First-principles data

monoclinic LaAu2Ga3 (C2/m, No. 12) | r2SCAN | La-site field-gradient asymmetry parameter 0.02
Hf2Ir5Sn (Pbam) | r2SCAN | electric field gradient Vzz at Hf -7.12 ×10²¹ V/m² | abs(CQ) for Hf 580 MHz | highest nuclear quadrupole resonance frequency of hafnium 123 MHz
orthorhombic HgZn2S3 (Fdd2, No. 43) | r2SCAN | electric field gradient Vzz at Hg 3.79 ×10²¹ V/m² | Hg-site field-gradient asymmetry parameter 0.12 | abs(CQ) for Hg 35.5 MHz | highest nuclear quadrupole resonance frequency of mercury 17.8 MHz
orthorhombic ordered Ba0.5Ca0.5Ga2O4 (Imm2, No. 44), cobalt-for-gallium substitution (CoGa) | r²SCAN with HSE06 band edges (remark: further charges may be stable) | (+2/+1) thermodynamic transition level above the valence band edge 0.25 eV
Ag2AuNpCl8 (P-1) | r²SCAN+U | electric field gradient Vzz at Au -17.3 ×10²¹ V/m² | Au-site field-gradient asymmetry parameter 0.18 | abs(CQ) for Au 229 MHz | highest nuclear quadrupole resonance frequency of gold 115 MHz
NbP (001) on a Pd3Sn (110) substrate | r²SCAN+rVV10 (remark: the work of separation and contact potential missed their lab checks) | work of separation per unit area 2.64 J/m^2 | Φ(NbP) − Φ(Pd3Sn) 0.24 eV
La2AuSn2 (C2/m) | r2SCAN | electric field gradient Vzz at Au 10.7 ×10²¹ V/m² | Au-site field-gradient asymmetry parameter 0.13 | abs(CQ) for Au 142 MHz | highest nuclear quadrupole resonance frequency of gold 71.2 MHz
kyanite (Al2SiO5), neutral silicon vacancy defect (VSi), 2i site at (0.21, 0.7, 0.07), Si-rich conditions | r2SCAN | formation energy E_f 14.44 eV
triclinic Mg4ZrN4 (P-1, No. 2), interstitial zirconium (Zr_i) | r²SCAN with HSE06 band edges (remark: further charges may be stable) | unpaired-electron count n_unp at a net charge of +4 0.00 | unpaired-electron count n_unp at a net charge of +3 1 | unpaired-electron count n_unp at a net charge of +2 0.00
monoclinic HfO2, defect pair of a carbon-for-oxygen substitution and a barium-for-hafnium substitution (CO–BaHf) | HSE06 | metastable (+3/+2) thermodynamic transition level above the valence band edge 1.65 eV | metastable (+3/+2) thermodynamic transition level below the conduction band edge 4.07 eV | metastable (+1/0) thermodynamic transition level above the valence band edge 3.56 eV | metastable (+1/0) thermodynamic transition level below the conduction band edge 2.16 eV | metastable (-3/-4) thermodynamic transition level above the valence band edge 4.21 eV | metastable (-3/-4) thermodynamic transition level below the conduction band edge 1.51 eV
tetragonal ordered Zr0.5Ti0.5Ir (P4/mmm, No. 123) | r2SCAN | electric field gradient Vzz at Ir -8.80 ×10²¹ V/m² | Ir-site field-gradient asymmetry parameter 0.00 | abs(CQ) for Ir 174 MHz | highest nuclear quadrupole resonance frequency of iridium 86.8 MHz
monoclinic Li4MnFeO6 (C2, No. 5) | r2SCAN | Néel transition temperature 121 K | mean-field transition temperature TMF 240 K | ΘCW -78 K | magnon band width 50 meV | highest magnon speed 9.4 km/s
cubic La6In2C (Fm-3m, No. 225) | r2SCAN | minimum lanthanum–carbon bond distance d_min 2.52 angstrom | minimum lanthanum–indium bond distance d_min 3.65 angstrom
Sc2S3 (C2/c) | r²SCAN + SOC | Seebeck coefficient S (undoped, DOS scattering, 600 K) -309 μV K⁻¹
Tl2PbHgO2 (P21/m) | r²SCAN+rVV10 | electric field gradient Vzz at Hg -4.90 ×10²¹ V/m² | Hg-site field-gradient asymmetry parameter 0.79 | abs(CQ) for Hg 45.9 MHz | highest nuclear quadrupole resonance frequency of mercury 25.2 MHz
CsNaHg2F8 (P-1) | r2SCAN | electric field gradient Vzz at Hg 22.8 ×10²¹ V/m² | Hg-site field-gradient asymmetry parameter 0.28 | abs(CQ) for Hg 213 MHz | highest nuclear quadrupole resonance frequency of mercury 108 MHz